formula; symmetry; case; functional; remark; result
MgO; Fm-3m; N on O's site next to a vacancy of Mg, in its lowest form at each charge; r2SCAN; "the supercell may bias an open shell's anisotropy; not checked against measurements"; "minimum dE_f/dε over defect orientations for biaxial tensile strain in the (001) plane, q = -2, EF at the VBM -125 meV/%; upper bound over defect orientations of the formation energy change per unit tensile biaxial strain in the (001) plane, charge -2, Fermi level at VBM -87 meV/%; lowest slope of formation energy vs. tensile strain among defect orientations, uniaxial stress along [110], charge -2, Fermi level at the valence band maximum -59 meV/%; maximum strain derivative of the defect formation energy over orientations, uniaxial tension along [110], charge state -2, Fermi level at the VBM -42 meV/%"
a-InGaZnO4 obtained at a quenching rate of 3 K ps⁻¹; -; "O atom (bonded to 1 In, 1 Ga and 1 Zn; 3.23 Å from the defect) at interstitial H (charge -1; as H on metal; nearest metals Ga at 1.7 Å, Zn at 1.9 Å, Ga at 2.4 Å, Ga at 2.6 Å and Ga at 3.2 Å)"; r2SCAN; "not checked against measurements; a learned potential made the glass; usually not the lowest form at this charge; without the cell's charged background, about 0.2 eV higher per unit of positive charge; with the core hole its sign may differ"; "initial-state oxygen 1s core-electron binding energy minus its mean value in the film without defects 0.33 eV; initial-state O 1s core-level binding energy shift relative to the same atom in the defect-free structure -0.05 eV"
free-standing (010) slab of polar orthorhombic (Pca21) HfO2 with 8 cation layers; -; bare slab, in-plane cell relaxed, areas taken before relaxation, polar axis [001]; PBEsol on r²SCAN+rVV10 geometries; not checked against measurements; "surface energy γ (mean of both faces) 1.90 J/m^2; E_rel (reference: bulk monoclinic P21/c) 451.1 meV per cation; E(parent bulk) − E(monoclinic P21/c bulk) 60.0 meV per cation; unsigned vacuum potential jump ΔV_vac between opposite faces 0.00 eV"
surface reaction Si2H6_ads → SiH3SiH2_ads + H_ads on Mo(110) with 10.7 × 10¹⁴ cm⁻² of preadsorbed F; -; A = 1.12 nm²; harmonic transition-state theory on r²SCAN+rVV10//rev-vdW-DF2; "the same calculation in rev-vdW-DF2 missed its lab check on clean surfaces' barriers; the layer has a lower arrangement that the search missed; any barrier to entering the layer is left out"; log10 of the reactive sticking coefficient at 300 °C, neglecting site blocking by the layer 0.0
Zn + Te system (two neutral atoms in free space); -; head-on impact, CM-frame energies, lowest electronic state obtained; scalar-relativistic ωB97M-V; not checked against measurements; "distance of closest approach at 1000 eV 0.640 Å; distance of closest approach at 3000 eV 0.4589 Å"
bare Si(100), with buckled dimers (p(2×2)); -; N atom (bonded to 2 H and C, and to Si of the surface) of intact adsorbed aniline, coverage 0.85 per nm²; r²SCAN+rVV10; -; "d(N–H) 1.02 Å; d(N–C) 1.47 Å; nitrogen–silicon bond distance to the surface 2.08 Å; height above the topmost non-hydrogen atom of the adsorbate-free surface 1.5 Å"
polar Pca2₁ phase of Hf0.5Zr0.5O2 with 6.25 cat.% Y and compensating vacancies on 1.56% of O sites; -; +3% biaxial strain relative to the polar phase's (111) plane, lowest-energy orientation for this phase, one Hf15Zr15Y2O63 SQS cell; LDA; not checked against measurements; energy relative to the polar orthorhombic Pca2_1 film 0.0 meV per formula unit
C2H6 adsorbed on 4H-SiC(0001), with one OH on each top Si atom; -; coverage 1.02 per nm², intact; rev-vdW-DF2//r²SCAN+rVV10; "not checked against measurements; an idealized termination"; adsorption energy, defined as E(adsorbate/surface) − E(surface) − E(free adsorbate) -0.18 eV
single W-for-Ta substitution 0.8 Å under the terminating Si plane of TaSi2(10-12); -; -; r²SCAN+rVV10 on rescaled rev-vdW-DF2 geometries; the same calculation in rev-vdW-DF2 missed its lab check on pure metals; "substitutional formation energy E_form (W supplied by solid tungsten, Ta removed to solid tantalum) 0.45 eV; segregation energy E_seg with respect to the same type of site at a depth of 4.2 Å (negative if this site is favoured) -0.20 eV"
H-transfer step from adsorbed CH3C(C)C(C)CH to the Ru(10-11) surface, CH3C(C)C(C)CH* → CH2C(C)C(C)CH* + H*; -; -; RPBE//rev-vdW-DF2; not checked against measurements; ΔE_rxn (species adsorbed separately) -0.04 eV
the gas-phase ion-pair formation e⁻ + GeMe2(CF3) → GeMe2⁺ + CF3⁻ + e⁻; -; -; PBE0-D3(BJ)//ωB97X-D3(BJ); not checked against measurements; thermochemical onset at 0 K 8.34 eV
bare Au(111); -; ordered monolayer of the phosphonic acid C4H11O3P (R-PO(OH)2 → RPO3H* + ½ H2, R = butyl), 3.92 molecules per nm², 2 per cell; r²SCAN+rVV10 on rev-vdW-DF2 geometries; "this kind of calculation missed its lab check; such changes were mostly too negative; without the herringbone reconstruction"; change in work function after coating (Δφ) -0.92 eV